At the TASK level, K2ZrBr5I [I4mm] (remark: doubtful) shows a hole mass (harmonic mean over directions) of 1.429 m_e.